ScAlO3 (R3), R3 order with 62% unlike pairs by DFT-PBEsol -> density 3.984 g/cm³, mean distance to the nearest neighbour 1.933 Å, lattice constant a 5.053 Å, lattice constant c 27.13 Å [expt.: ScAlO3 (perovskite, Pnma): density = 4.28 g/cm³]